wurtzite GeC in P63mc, (10-10) surface, 11.2 Å film, hydrogen-capped / DFT-PBEsol / E_vac − E_VBM 4.38 eV
trigonal CdZn3S4 (11-20) in P3m1, 3.9-Å-thick slab / PBE+D3(BJ) / E_vac − E_VBM 6.07 eV
zinc-blende aluminium arsenide (110), 6.1-Å-thick slab / PBE+D3(BJ) / E_vac − E_VBM 5.29 eV [expt.: AlAs (F-43m): ionisation energy = 6 eV]
B3 magnesium monoxide (110), 11.2-Å-thick slab / DFT (LDA) / E_vac − E_VBM 5.82 eV [expt.: MgO (Fm-3m): ionisation energy = 6.7 eV (MIES)]
rhombohedral InGaS2 in R3m, atomically thin sheet, 3-layer stack / HSE06@PBE (remark: doubtful) / E_vac − E_VBM 6.68 eV
CdHgS2, (11-20) film, about 8 Å thick ({110} on the underlying cubic axes), with Te for the outermost S / RPBE+D3 / E_vac − E_VBM 4.80 eV
trigonal lutetium(III) fluoride (LuF3) in P-3m1, (10-10) surface plane, 6.7-Å-thick slab / HSE06@PBE / E_vac − E_VBM 11.28 eV
rhombohedral Zn2STe (11-20) in R3m, 8.1-Å-thick slab / DFT-PBE / E_vac − E_VBM 5.44 eV